DFT results

C18H18Br2N2O2 (P-1), at 1 GPa | rVV10 (remark: doubtful) | average electron effective mass: 3.21 m₀
Ti4Pd4Cu4Ga2AlIn (I-42m, no. 121) | AM05 (remark: doubtful: it includes the strain energy of another functional's geometry) | formation energy per atom: -0.49 eV/atom
BaTeCl6 (C2, no. 5) | GGA-PBEsol | mean distance between the Cl site and its first-shell neighbors: 2.550 angstrom
In5AlGa2PAs7 (Pm, no. 6) | B3PW91 | computed minimum vertical band gap: 1.030 eV
KBiSTe (R3m, no. 160) | GGA-PBEsol (remark: without LO-TO splitting) | highest Γ-point phonon frequency: 205 cm⁻¹
BiTeSe3 (P21/m, no. 11), P = 0.5 GPa | r²SCAN | distance from Se to its farthest first-shell neighbor: 3.347 angstrom | relative volume variation: -2.102 %
La3Mn2N3P2 (I4/mmm, no. 139) | PBEsol+SOC | mean density of states in a window of roughly ±0.2 eV centred on E_F: 0.312 states/eV per atom | largest on-site spin moment: 1.682 μ_B | maximum magnitude of the site-projected orbital moment: 0.017 μ_B
rhodochrosite (MnCO3) (R-3c), -1% uniaxial strain along [0001] | mBJ | net magnetic moment μ: 0.00 μB per atom
Hf5Ga6 (Cmmm, no. 65) | r²SCAN | mean density of states in a window of roughly ±0.4 eV centred on E_F: 0.435 states/eV per atom
Ti5Rh4Pt (P4/mmm) | TM | mean density of states in a window of roughly ±0.2 eV centred on E_F: 1.125 states/eV per atom
Au3InSn3Bi (Pmmm, no. 47) | r²SCAN | formation energy per atom: -0.04 eV/atom
CuInSn2O6 (R3, no. 146) | HSE06 (remark: doubtful: it includes the strain energy of another functional's geometry) | formation energy per atom: -1.43 eV/atom
La3CuTiSe7 (P63, no. 173) | PET-OMat-S (machine-learned potential) | V/N: 26.1 Å^3/atom
SrMn2Al9 (P6/mmm, no. 191) | GGA-PBE | largest on-site spin moment: 1.440 μ_B
Al5PAs3Sb (Imm2), on the lattice of Ga5PAs3Sb | GGA-PBEsol | bulk modulus B_0: 74 GPa
C10H10O4Te2 (P-1), at 0.5 GPa | r²SCAN+D4+SOC | directionally averaged hole effective mass (harmonic mean): 1.162 m₀
TaWZr2C4 (R-3m, no. 166) | r²SCAN | crystal density: 10.51 g/cm3 | ⟨d_NN⟩: 2.249 angstrom | lattice constant a: 3.212 angstrom | cell length c: 31.60 angstrom | avg. NN distance at the Ta site (6 neighbors): 2.243 angstrom
ScAsO4 (scandium arsenate) (P21/c, no. 14) | r²SCAN | lattice constant a: 5.442 angstrom | cell parameter along the b axis: 4.577 angstrom | cell length c: 5.336 angstrom | crystal density: 4.883 g/cm3 | ⟨d_NN⟩: 1.859 angstrom | interaxial angle β in the conventional cell: 109.8 degrees
Ca2Co3Cd (R-3m, no. 166), parallel spin configuration | LDA | mean density of states in a window of roughly ±0.2 eV centred on E_F: 0.872 states/eV per atom | spin polarization near the Fermi level: -51.87 % | largest on-site spin moment: 1.301 μ_B
AgAlSnS4 (C2, no. 5) | PET-OMAD-S (machine-learned potential) | isotropic shear modulus μ (Hill approximation): 16.93 GPa | Hill-averaged Young's modulus: 43.09 GPa | VRH Poisson's ratio: 0.273 | v_L (polycrystal): 3.709 km/s | transverse elastic wave velocity in the polycrystal: 2.074 km/s | θ_D^el: 241.7 K
SrAu2Se2 (C2/c, no. 15) | GGA-PBEsol | avg. NN distance at the Au site (9 neighbors): 3.121 angstrom
ZrSeTe (C2) | PET-MAD-S 1.6 (machine-learned potential) (remark: doubtful: it includes the strain energy of another functional's geometry) | formation energy per atom: -1.32 eV/atom
C14H22CuN4 (P-1, no. 2), P = 1 GPa | rVV10 (remark: doubtful: the cell isn't fully relaxed) | lowest optical phonon frequency at Γ (imaginary shown as negative): 31.61 cm⁻¹
AlFe2Si (Fm-3m) | PET-OMat-S (machine-learned potential) | formation energy per atom: -0.46 eV/atom
ordered GaSe0.5S0.5 (Cm, no. 8) | HSE06+D3 | V/N: 24.7 Å^3/atom
Y4Hf3Zr3O18 (Cm), at 2.5 GPa | r²SCAN | directionally averaged hole effective mass (harmonic mean): 1.324 m₀
La2RhCd4Ge2 (I4/mmm) | GGA-PBEsol | mean density of states in a window of roughly ±0.2 eV centred on E_F: 0.533 states/eV per atom | isotropic shear modulus μ (Hill approximation): 34.68 GPa | Hill-averaged Young's modulus: 89.60 GPa | C11: 117.2 GPa | C12: 45.86 GPa | C13: 52.54 GPa
C6H8Al2O4 (P-1, no. 2) | evGW@r²SCAN | computed minimum vertical band gap: 6.296 eV
TiAlMo5 (Fmm2, no. 42) | HSE06 | formation energy per atom: -0.06 eV/atom
HfTi2Pt4Sb4 (Ama2, no. 40) | MN15-L | computed band gap: 0.83 eV
TaNb6VC4 (P3m1, no. 156) | PET-OMAD-S (machine-learned potential) | lowest optical phonon frequency at Γ (imaginary shown as negative): 28.84 cm⁻¹
ordered Ga0.8Al0.2As (I-4, no. 82) | HSE06@PBE | computed band gap: 1.53 eV; vs experiment: Ga0.8Al0.2As (alloy, F-43m): band gap = 1.76 eV (film, low temperature, -400 mV bias, photocurrent onset)